Computed values

compound & symmetry & system & theory & remark & result \\
\hline
molybdenum ditelluride (MoTe$_2$) & P2$_1$/m & - & DFT-PBE & - & electronic DOS in a window of about ±0.4 eV centered on the Fermi energy 0.366 states/eV per atom \\
TiTaSi$_2$ (100) surface & Immm & 3.5 Å film & DFT-PBEsol & - & electronic DOS in a window of about ±0.2 eV centered on the Fermi energy 0.882 states/eV per atom \\
trinickel tetrasulfide (Ni$_3$S$_4$) & I4$_1$/amd & copper substitutional on nickel (4-fold site), 1 in 12 & DFT (LDA) & doubtful: it includes the strain energy of another functional's geometry & substitutional energy 0.55 eV \\
IrWO$_5$ & Amm2 & - & SevenNet-l3i5 (machine-learned potential) & - & frequency of the lowest Γ-point optical mode (negative values denote imaginary frequencies) 62.38 cm⁻¹ \\